DFT results

* interstitially C-doped (110) twin boundary in MnP-type NiSi, solute coverage of 2.94 nm⁻²: DFT (r2SCAN) closest C-Si approach 1.83 angstrom, closest C-Ni approach 1.99 angstrom, Bader partial charge on the C solute -2.34 e, Δδn (normal expansion, relative to clean GB) 0.18 angstrom
* SnO2 (P42/mnm) with Mo on 6.25% of the Sn sites (1.7×10²¹ cm⁻³), periodic array of neutral dopants, at the undoped r2SCAN lattice, no spin-orbit coupling: LAK on r2SCAN geometries (remark: not checked against measurements) computed mean energy of the lowest majority-spin impurity band in the gap (above the valence band edge) 1.23 eV, computed bottom of the lowest majority-spin impurity band in the gap (above the valence band edge) 1.16 eV, computed top of the lowest majority-spin impurity band in the gap (above the valence band edge) 1.29 eV, lowest in-gap impurity-band filling (majority spin) 100 %, share on Mo of the lowest majority-spin impurity band in the gap 77 %, share on Mo's neighbors of the lowest majority-spin impurity band in the gap 9 %
* Ru (0001), bare, reaction C5H14NSi* + H2 → SiMe3(NMe2) + H* at a full inhibitor layer of (dimethylamino)trimethylsilane (bound by SiMe3(NMe2) → SiC5H14N* + ½ H2; 1.9 per nm²), in-plane cell area 1.57 nm²: RPBE//r2SCAN+rVV10 (remark: r2SCAN+rVV10 missed its lab check on layers' densities and losses; a barrierless path may exist; includes a rearrangement of the surface; the adsorbed molecule has a nearly broken bond) ETS − EIS, with the adsorbed state as initial state (IS) 0.11 eV
* the reaction SiBrCH3* → SiCH3* + Br* on Si-terminated C54-TiSi2(111): r2SCAN+rVV10//rev-vdW-DF2 (remark: not checked against measurements) reaction energy with each species adsorbed separately 0.07 eV